First-principles data

crystal, space group, case, method, remark, calculated widest gap near the Fermi level [eV], calculated gap between filled and empty levels [eV]
trigonal HfZrPtS₆, No. 156, "neutral S monovacancy (V_{S}) (site 6 of 6), 36-atom cell", r2SCAN+D3(BJ), "doubtful: the moment doesn't fit the electron count, so bands are partly filled on this k-mesh", 0.279, 0.000